| Formula | Case | Theory | Remark | Result |
|---|---|---|---|---|
| gaseous PMe2(NEt2) | name: (diethylamino)dimethylphosphine | binary-encounter-Bethe (BEB) theory on G0W0 levels//ωB97X-D3(BJ) | not checked against measurements | Maxwellian electron-impact ionization rate coefficient at Te = 2 eV 8.5e-16 m³/s; Maxwellian electron-impact ionization rate coefficient at Te = 3 eV 5.9e-15 m³/s; Maxwellian electron-impact ionization rate coefficient at Te = 5 eV 3.5e-14 m³/s; Maxwellian electron-impact ionization rate coefficient at Te = 10 eV 1.8e-13 m³/s |
| amorphous In-Ga-Zn oxide (In:Ga:Zn = 3:2:1) | Ga atom (with a share of the trapped electrons; neighbours O at 1.86, 1.93 and 2.14 Å; nearest metal Zn at 2.33 Å; 1.82 Å from the defect) at an O vacancy holding one H (charge -1; as H on metal; the missing O was bonded to 1 In, 1 Ga and 2 Zn; nearest metals Ga at 1.8 Å, Zn at 1.8 Å, In at 2.4 Å, Zn at 2.4 Å and Ga at 2.6 Å) | LAK on r²SCAN geometries | such values missed their lab check; a learned potential made the glass; it may ionize in a larger cell; metals trap two of the electrons, and in HSE06 such forms are almost never as stable as charge +1; the sign means little, as η is near 1 | nuclear quadrupole coupling constant C_Q of ⁷¹Ga 36.1 MHz; asymmetry ηQ of the quadrupole coupling tensor 0.90 |
| gaseous LaCp2 | name: bis(cyclopentadienyl)lanthanum | G0W0@ωB97X-D3(BJ)//ωB97X-D3(BJ) | not checked against measurements | BE of occupied level 7 (levels counted from the highest, degeneracies grouped) 12.9 eV; BE of occupied level 8 (levels counted from the highest, degeneracies grouped) 13.2 eV; BE of occupied level 9 (levels counted from the highest, degeneracies grouped) 17.0 eV; BE of occupied level 10 (levels counted from the highest, degeneracies grouped) 17.5 eV; BE of occupied level 11 (levels counted from the highest, degeneracies grouped) 21.8 eV; BE of occupied level 12 (levels counted from the highest, degeneracies grouped) 23.5 eV |
| cubic In2O3 (space group Ia-3) in which Ce replaces 3.12% of the In atoms (9.5×10²⁰ cm⁻³) | neutral periodic dopants (6 O neighbours), undoped r2SCAN lattice, 2 site symmetry | r2SCAN | the same calculation in HSE06 missed its lab check; another form is close in energy, and other methods may prefer it; dopant states pin the Fermi level, so the carrier count is an estimate | spin–orbit coupling (SOC) correction to the optical mass for rigid-band filling of the pure host to the same electron density 0.0 % |
| (Y, Ta):Hf0.5Zr0.5O2, antipolar orthorhombic Pbca, Y/(all cations) = 6.25%, Ta/(all cations) = 6.25% | epitaxially strained to the (001) plane of the polar phase at -2% biaxial strain, in its own lowest-energy orientation, single Hf14Zr14Y2Ta2O64 SQS | r²SCAN+rVV10 | - | effective coordination number of Ta 6.7; average bond length lav of Ta 2.052 Å; effective coordination number of O 3.4; average bond length lav of O 2.137 Å |
| CoSi2(111) (bare, Si-Co-Si termination) | C atom (bonded to 2 H and 2 C; one of 2 alike) of intact adsorbed BuSH, adsorbate coverage of 0.91 per nm² | RPBE ΔSCF on r²SCAN+rVV10 geometries | not checked against measurements; the hole is probably overscreened in this small cell | core-level C 1s binding-energy shift (relative to C bonded to 2 H and 2 C in gaseous BuSH, the lower in binding energy of 2 such, after adding the adsorbate-free surface's work function) -0.73 eV |
| CH3OH(ads) → CH2OH(ads) + H(ads) on Ru(10-15) with 0.6 nm⁻² of preadsorbed para-cymene | 1.69 nm² cell, cymene: p-cymene | harmonic transition-state theory on RPBE//rev-vdW-DF2 | the search may have missed a lower arrangement of the layer; any barrier to entering the layer is left out | log10(reaction probability per collision from the gas) at 300 °C, site blocking by the layer ignored -6.8 |
| reaction TiBr* → Ti* + Br* on Si/Ti-terminated C54-TiSi2(131) (axes a < b < c) | - | r²SCAN+rVV10//rev-vdW-DF2 | this method puts whole depositions too far uphill | ΔE of reaction with adsorbates at infinite separation 0.69 eV |